DFT-HSE06 predicts that an O vacancy (charge +1; the missing O was bonded to 1 Ga and 2 Zn; nearest metals Ga at 1.7 Å, Zn at 2.1 Å, Zn at 2.4 Å, Ga at 3.2 Å and Ga at 3.4 Å) in amorphous InGaZnO4 (remark: not checked against measurements; a learned potential made the glass; it may ionize in a larger cell) has a ΔE vs. the mean of the q+1 and q−1 charge states (state q never stable if ΔE > 0) of 0.80 eV.